DFT results

| Crystal | Case | Functional | Remark | Result |
|---|---|---|---|---|
| CHOH_ad → COH_ad + H_ad on δ-Ni2Si (100) (Ni-terminated, axes b < a < c) | - | r²SCAN+rVV10//rev-vdW-DF2 | not checked against measurements | energy change of the surface reaction, each species adsorbed on its own 0.26 eV |
| an O vacancy near the interface of orthorhombic Hf0.5Zr0.5O2(100) on amorphous Al2O3 | 0.0 Å into the amorphous Al2O3 from interface 1, total charge 0, reaction: among the atoms of the O vacancy + H2, a step that breaks Al-H and Al-H and forms Zr-H and Hf-H | HSE06 + transition-state theory with a kT/h prefactor | one path at one site in one model; a more direct path may be much lower; a higher saddle may be missing; more than one step, with one saddle converged; not checked against measurements | log10 kf (kf in s⁻¹, ZPE-corrected) at 125 °C 0.0; log10 kf (kf in s⁻¹, ZPE-corrected) at 400 °C 5.5 |